{"formula": "K2SnF6 (potassium hexafluorostannate)", "sg": "P-31m", "xc": "DFT-PBEsol", "cell volume per atom [Å³ per atom]": 18}
{"formula": "Ca2La4CoNi3", "sg": "Cm", "case": "+2% biaxial strain in the (001) plane, other dimensions held", "xc": "DFT-PBEsol", "remark": "without LO-TO splitting", "highest-frequency Γ mode without LO–TO splitting [cm^-1]": 160}
{"formula": "h-boron nitride", "case": "-2.4% biaxial strain in the (0001) plane", "xc": "r2SCAN+rVV10", "E(ε) − E(0) [meV per atom]": 38.67, "direction-averaged in-plane stress σip (positive for tension) [GPa]": -30.67}
{"formula": "K2Pt3Te4", "sg": "Fmmm", "xc": "PET-OMAD-S (machine-learned potential)", "cell volume per atom [Å³ per atom]": 29}